We ran r2SCAN+rVV10 on monoclinic Cu2GeS3 (space group Cc, no. 9) and found that its isotropic modulus of rigidity is 36.8 GPa, its E (polycrystalline average) is 96.6 GPa, its ν (polycrystalline) is 0.313, its single-crystal elastic constant C11 is 149 GPa, its single-crystal elastic constant C12 is 60.6 GPa and its single-crystal elastic constant C13 is 51.7 GPa. When α-BLi3O3 is calculated with B3LYP, the calculated bandgap energy is 7.58 eV.